compound	space group	system	method	remark	result
gallium orthovanadate(110)	Cmcm	on: cation	r²SCAN+U	with the H2O split	E_ad of H₂O on a metal(loid) cation -2.40 eV
chromium(III) borate(101̄4)	R3̄c	on: cation	r²SCAN+U	-	E_ad of H₂O on a metal(loid) cation -1.48 eV; E_ad of NH₃ on a metal(loid) cation -1.73 eV; cation-site adsorption energy of H₂O relative to that of NH₃ 0.25 eV
Ni₁₃Rh₂O₁₆(101̄4)	R3̄m	on: cation	r²SCAN+U	-	E_ad of H₂O on a metal(loid) cation -1.11 eV; E_ad of NH₃ on a metal(loid) cation -1.61 eV; cation-site adsorption energy of H₂O relative to that of NH₃ 0.50 eV
Mn2GeO6	Pbcn	(210) surface	r2SCAN	-	E_ad of H₂O on a metal(loid) cation -1.59 eV; E_ad of NH₃ on a metal(loid) cation -1.92 eV; cation-site adsorption energy of H₂O relative to that of NH₃ 0.33 eV
Ba3Pt2TiO9	P63/mmc	(10-11) surface, on: cation	r2SCAN	with the H2O split	E_ad of H₂O on a metal(loid) cation -2.24 eV
MnTi₂O₆(203̄)	C2/m	on: cation	r²SCAN+U	-	E_ad of H₂O on a metal(loid) cation -1.09 eV; E_ad of NH₃ on a metal(loid) cation -1.59 eV; cation-site adsorption energy of H₂O relative to that of NH₃ 0.50 eV
titania(111)	C2/m	on: cation	r2SCAN	-	E_ad of H₂O on a metal(loid) cation -0.92 eV; E_ad of NH₃ on a metal(loid) cation -1.23 eV; cation-site adsorption energy of H₂O relative to that of NH₃ 0.31 eV
molybdenum sesquioxide(111)	Ia3̄	on: cation	r²SCAN+U	with the H2O split	E_ad of H₂O on a metal(loid) cation -1.71 eV; cation-site adsorption energy of CO relative to that of H₂O 0.64 eV
Fe₂(SeO₃)₂(SeO₄)	P1̄	(110) facet, on: cation	r²SCAN+U	-	E_ad of H₂O on a metal(loid) cation -0.71 eV; E_ad of NH₃ on a metal(loid) cation -1.04 eV; cation-site adsorption energy of H₂O relative to that of NH₃ 0.34 eV
Ba3ZnRu2O9	P63/mmc	(10-10) surface, on: cation	r2SCAN	-	E_ad of H₂O on a metal(loid) cation -0.88 eV; E_ad of NH₃ on a metal(loid) cation -0.86 eV; cation-site adsorption energy of H₂O relative to that of NH₃ -0.02 eV
neodymium orthoantimonate(010)	C2/c	-	r2SCAN	with the H2O split	E_ad of H₂O on a metal(loid) cation -1.21 eV; cation-site adsorption energy of H₂O relative to that of NH₃ -0.05 eV
CoGa₃(BO₃)₄(101̄1)	R32	-	r2SCAN	with the H2O split	E_ad of H₂O on a metal(loid) cation -2.71 eV; cation-site adsorption energy of H₂O relative to that of NH₃ -0.60 eV